First-principles data

HfWO4 (Pmn21), (100) surface, 9.1 Å film
functional: DFT-r2SCAN
ionization potential: 2.78 eV

Cd2S3Se2Zn3 (11-20) (R3m), slab thickness = 4.0 Å
functional: DFT-HSE06
ionization potential: 6.63 eV

O4SiZr (110) (I41/amd), slab thickness = 9.4 Å
functional: DFT-PBEsol
ionization potential: 7.84 eV

AlInSb2 (11-20) (P3m1), slab thickness = 4.5 Å
functional: DFT-PBEsol
ionization potential: 5.20 eV